compound & case & method & remark & 0 K thermochemical limit for the reaction [eV] \\
\hline
HOCHCH$_2$OH⁺ + H + 2e⁻ channel in electron ionization of gaseous HOCH$_2$CH$_2$OH & parent molecule: ethylene glycol & PBE0-D3(BJ)//ωB97X-D3(BJ) & - & 10.49 \\
gas-phase dissociative electron attachment e⁻ + Zn(OH)(dmap) → Zn(OH)⁻ + dmap & dmap: 1-dimethylamino-2-propoxo & B2GP-PLYP-D3(BJ)//ωB97X-D3(BJ) & not checked against measurements & 2.88 \\
gas-phase electron-impact dissociative ionization PtF$_4$ + e⁻ → F⁺ + PtF$_3$ + 2e⁻ & - & B2GP-PLYP-D3(BJ)//ωB97X-D3(BJ) & not checked against measurements & 20.35 \\
the gas-phase dissociative electron attachment e⁻ + Si(tBu)Cl3 → SiCl3 + tBu⁻ & - & PBE0-D3(BJ)//ωB97X-D3(BJ) & not checked against measurements & 3.68 \\
the gas-phase ion-pair formation e⁻ + BMe(OiPr) → BMe⁺ + OiPr⁻ + e⁻ & - & r2SCAN-D4//ωB97X-D3(BJ) & not checked against measurements & 11.65 \\
dissociative electron attachment to gas-phase GeH$_2$(C$_2$H$_4$) yielding H⁻ and GeH(C$_2$H$_4$) & - & B2GP-PLYP-D3(BJ)//ωB97X-D3(BJ) & not checked against measurements & 2.31 \\
the gas-phase ion-pair formation e⁻ + InOI → InI⁺ + O⁻ + e⁻ & - & r2SCAN-D4//ωB97X-D3(BJ) & not checked against measurements & 9.76 \\
gas-phase dissociative ionization e⁻ + Ti(vinyl)Cl3 → Ti(vinyl)Cl2⁺ + Cl + 2 e⁻ & - & CCSD(T)//ωB97X-D3(BJ) & not checked against measurements; some of this molecule's thresholds have a large triples correction & 11.91 \\